Simulation summary

TlMnSe2 [R-3m]; r2SCAN; reflectivity (450 nm): 30 %; reflectivity (550 nm): 27 %; reflectivity (633 nm): 29 %; reflectivity (650 nm): 29 %